DFT results

When GaAl2As3 (space group I-4m2) is calculated with r2SCAN+rVV10, the density is 4.26 g/cm³, the energy above competing phases is 3 meV/atom and the cohesive energy is 3.83 eV/atom.
We ran DFT (r2SCAN) on N3 W1 Y1 (space group No. 15) and found that its density is 6.90 g/cm³, its energy above competing phases is 14 meV/atom and its cohesive energy is 6.50 eV/atom.